- Co₇Sn [Fm3̄m]: DFT (PBEsol) (remark: doubtful) density of states within about 0.2 eV of the Fermi level 1.313 states/eV per atom
- Mn4Co5 [I4/mmm]: DFT (LDA) density of states within about 0.2 eV of the Fermi level 1.210 states/eV per atom, spin polarisation near the Fermi level 20.52 %, largest spin moment on one atom 2.764 μB
- Y₃GeN [Pm3̄m]: DFT (PBEsol) density 5.788 g/cm³, mean distance to the nearest neighbour 2.525 Å, lattice constant a 4.663 Å, mean distance from the Y site to its 2 nearest neighbours 2.331 Å
- Au₃Cd₄ [Immm]: DFT (r2SCAN) density 12.79 g/cm³, mean distance to the nearest neighbour 2.913 Å, lattice constant a 3.544 Å, lattice constant b 3.546 Å, lattice constant c 21.49 Å, mean distance from the Cd site to its 12 nearest neighbours 3.065 Å